When splitting of CHCHC* into co-products CHC* and CH* on the (211) face of iridium is calculated with rev-vdW-DF2 (remark: this method missed its lab check), the activation barrier from the adsorbed reactant is 1.40 eV.
When CH3CNHC* dissociation to CH3CNC* + H* at the (10-15) surface of ruthenium is calculated with optB88-vdW//rev-vdW-DF2 (remark: the same calculation in rev-vdW-DF2 missed its lab check), the activation barrier from the adsorbed reactant is 1.28 eV.
We ran RPBE//rev-vdW-DF2 on NHNH(a) → 2 NH(a) over Mo(321) and found that its activation barrier from the adsorbed reactant is 0.19 eV and its energy of the transition state relative to the gas-phase reactant is -2.49 eV.
When BCl2* dissociation to BCl* + Cl* at the (111) surface of rhodium is calculated with r2SCAN+rVV10//rev-vdW-DF2 (remark: the same calculation in rev-vdW-DF2 missed its lab check; the slab's lower magnetic state isn't used), the activation barrier from the adsorbed reactant is 0.20 eV.
When the surface reaction CH3CH* → CH2CH* + H* on the Ni-terminated δ-Ni2Si(100) surface (axes b < a < c) is calculated with rev-vdW-DF2 (remark: this method missed its lab check), the activation barrier from the adsorbed reactant is 0.31 eV.
We ran optB88-vdW//rev-vdW-DF2 on TaF* dissociation to Ta* and F* on the Al-terminated Al3Ta(110) surface (remark: the same calculation in rev-vdW-DF2 missed its lab check) and found that its activation barrier from the adsorbed reactant is 0.90 eV.
We ran optB88-vdW//rev-vdW-DF2 on WOI* dissociation to WO* + I* at the (110) surface of tungsten (remark: the same calculation in rev-vdW-DF2 missed its lab check; the top lies below the separated reactants or products) and found that its activation barrier from the adsorbed reactant is 0.29 eV.
When the reaction NiCp2* → Ni(cyclo[CCHCHCHCH])(Cp)* + H* on Si-terminated NiSi2(111) is calculated with RPBE//rev-vdW-DF2, the activation barrier from the adsorbed reactant is 1.20 eV and the energy of the transition state relative to the gas-phase reactant is 1.08 eV.